Calculated properties

compound & space group & functional & remark & energy of mixing from In2S and Tl2S in the P-3m1 structure [meV/atom] \\
\hline
Tl7InS4 & P3m1 & MS2 & doubtful: it includes the strain energy of another functional's geometry & -2.516 \\